Calculated properties

compound & system & method & remark & EB(Zn 2p3/2) (adsorbate-free surface E_vac = 0, calibrated to one experimental line) [eV] \\
\hline
hydroxylated wurtzite ZnO(0001) surface with 5.6 OH per nm² in bridge sites & surface Zn atom (bonded to 4 O, and to Cl of the adsorbate; 1.2 Å below the adsorbate-free surface's top heavy atom; one of 2 alike) beside reacted Cl2 (split into Cl (on Zn) and Cl (on O and Zn)), adsorbate coverage of 0.92 per nm² & PBEsol ΔSCF on r2SCAN+rVV10 geometries & its lab check passed, but had no case like this; the slab has an unscreened polarization field; the slab's own field lowers the top's lines by roughly 0.2 eV against the substrate's; its calibration, in a metal, may not carry over; other products may be lower & 1024.24 \\